- rhombohedral YCsS<sub>2</sub> in R-3m: PET-OMat-S (machine-learned potential) mean atomic volume 29 Å³/atom
- cubic BaZrO3 in Pm-3m, +4.5% shear strain between [110] and [001]: rigid-ion Morse (force field) energy difference ΔE with respect to the unstrained lattice 7.742 meV atom⁻¹, shear stress σ<sub>s</sub> 3.734 GPa
- cubic ZnInTlMgF<sub>6</sub> in F-43m: r²SCAN mean atomic volume 14 Å³/atom
- monoclinic Cd<sub>4</sub>BeMgSe<sub>2</sub>Te<sub>4</sub> in C2: HSE (remark: doubtful: it includes the strain energy of another functional's geometry) mixing enthalpy with respect to Imm2 BeCd<sub>2</sub>SeTe<sub>2</sub> and Imm2 MgCd<sub>2</sub>SeTe<sub>2</sub> -10.92 meV atom⁻¹
- orthorhombic Ir<sub>2</sub>LaBaGe<sub>6</sub> in Amm2, keeping the BaSrIr<sub>2</sub>Ge<sub>6</sub> lattice: r²SCAN minimum optical phonon frequency ω<sub>min</sub> at the Γ point (imaginary modes negative) 76.48 cm⁻¹
- rhombohedral Zr<sub>5</sub>Si in R32: GGA-PBEsol (remark: without LO-TO splitting) top zone-centre optical mode 320 cm⁻¹
- tetragonal Rb<sub>2</sub>SCl<sub>4</sub>I<sub>2</sub> in I4/mmm: r²SCAN mean atomic volume 32 Å³/atom
- BaCu2Ni in R3m: r2SCAN+SOC mean atomic volume 20 Å³/atom
- hexagonal TaScN<sub>2</sub> in P6<sub>3</sub>/mmc: r2SCAN+SOC mean atomic volume 11 Å³/atom
- Nb3Mo3AgAl in Pmm2: GGA-PBEsol mass per unit volume 9.008 g cm⁻³, mean nearest-neighbour (NN) spacing 2.555 angstrom, unit-cell edge length a 5.034 angstrom, unit-cell parameter b 5.072 angstrom, c-axis lattice parameter 5.064 angstrom, mean distance between the silver site and the 12 closest atoms 2.840 angstrom
- LiVS3 in Cm: r2SCAN+D3(BJ)-ATM mean atomic volume 22 Å³/atom
- rock-salt CsBr in Fm-3m: AM05 calculated electronic band gap 4.5 eV [experiment: CsBr (Pm-3m): band gap 7.18 eV]
- TaMoAu in Cmmm: GGA-PBEsol DOS within ~0.4 eV of E<sub>F</sub> 0.664 states/eV per atom, VRH shear modulus G 63.21 GPa, aggregate Young's modulus Y (VRH) 173.8 GPa, maximum phonon frequency at Γ (simulation cell) 232.6 cm⁻¹, ν<sub>H</sub> 0.374, polycrystalline longitudinal elastic wave velocity v<sub>l</sub> 4.441 km s⁻¹
- cubic Hg<sub>3</sub>Te<sub>2</sub>Cl<sub>2</sub> in I2<sub>1</sub>3: r2SCAN+D3(BJ) (remark: without LO-TO splitting) top zone-centre optical mode 185 cm⁻¹
- SnGe5C2 in Cmm2, at 6 GPa: r²SCAN (remark: doubtful: the cell's symmetry or starting geometry may have kept it from a lower structure) mean atomic volume 17 Å³/atom
- trigonal PtAgRbF<sub>6</sub> in P312: r2SCAN-L formation enthalpy -1.8 eV/atom